Compound & Space group & System & Method & Remark & Result \\
\hline
trigonal NiCrTe$_2$ & P$\bar{3}$m1, trigonal & - & PBEsol & - & density of states within about 0.2 eV of the Fermi energy 0.649 states/eV per atom; ⟨v$_F$⟩ 3.908 10⁵ m/s; spin polarization near E$_F$ 34.86 %; maximum site-projected spin moment 2.811 Bohr magnetons \\
tetragonal Ni$_6$FeMn & P4/mmm, tetragonal & - & PBEsol & without LO-TO splitting & highest phonon wavenumber at q = 0 (without LO–TO splitting) 294 cm^-1 \\
monoclinic Pb$_5$Se$_2$Te$_3$ & C2/m, monoclinic & biaxially strained by -0.5% in the (001) plane & PBEsol & doubtful & hole eff. mass (directional harmonic avg.) 0.102 m_0 \\
monoclinic AlGa$_3$As$_3$Sb & Pm, monoclinic & - & GFN1-xTB (tight binding) & - & shear modulus (VRH average) 23.08 GPa; E$_{Hill}$ 61.14 GPa; ν$_H$ 0.325; hardness (Vickers, empirical estimate) 3.485 GPa; longitudinal wave velocity of the polycrystalline aggregate 4.251 km s⁻¹; transverse sound velocity v$_t$ of the polycrystalline aggregate 2.167 km s⁻¹ \\
orthorhombic InY$_2$N$_3$ & Immm, orthorhombic & - & PBEsol & - & electron effective mass 0.36 m_0 \\
orthorhombic CoRuMoNb & Pmmm, orthorhombic & biaxially strained by -2.4% in the (001) plane & PBEsol & doubtful & strain energy per atom 13.69 meV atom⁻¹ \\
hexagonal CoRh & P$\bar{6}$m2, hexagonal & biaxially strained by +2.4% in the (10$\bar{1}$0) plane & PBEsol & - & density of states within about 0.2 eV of the Fermi energy 1.155 states/eV per atom; ⟨v$_F$⟩ 3.482 10⁵ m/s; spin polarization near E$_F$ -16.98 %; maximum site-projected spin moment 1.946 Bohr magnetons; strain energy per atom 19.30 meV atom⁻¹; mean in-plane stress (negative in compression) 10.24 GPa \\
BaCoAgIn2 & I4mm & - & PBEsol & - & atomic volume 23.6 Å³ per atom \\